CrAgSeTe (R3m), (0001) plane strained biaxially by +3% by HSE06 -> computed band gap 0.57 eV
monoclinic SnK<sub>2</sub>Cl<sub>6</sub> by PBEsol -> computed band gap 2.84 eV
Zr<sub>2</sub>ScKO<sub>6</sub> (Pmm2) by SCAN -> computed band gap 3.45 eV
AlGaInP<sub>3</sub> (P3m1) by HSE06@PBE -> computed band gap 1.94 eV
CdCl2-type CdBr2 (R-3m) by HSE03 -> computed band gap 3.73 eV [experiment: band gap = 4.5 eV]
HgMg<sub>5</sub>O<sub>6</sub> (Cmmm) by TPSS -> computed band gap 0.00 eV
Na2PtC2 (P-3m1) by LDA (remark: doubtful: the gap is so narrow that the bands may be crossed or inverted) -> computed band gap 0.14 eV
Pb<sub>8</sub>S<sub>2</sub>Se<sub>3</sub>Te<sub>3</sub> (Pmm2) by HSE06@PBE -> computed band gap 0.79 eV
Ni<sub>9</sub>Pt<sub>2</sub>Mn (P-3m1) by PBE -> computed band gap 0.00 eV
ordered TiSe<sub>1.5</sub>S<sub>0.5</sub> (Cm) by PBE+D3(BJ) -> computed band gap 0.00 eV
InSb3Se2Te4, sheet by HSE06 -> computed band gap 0.93 eV
HfZrO4 (P-4m2), +0.8% biaxial strain in the (001) plane by mBJ -> computed band gap 5.35 eV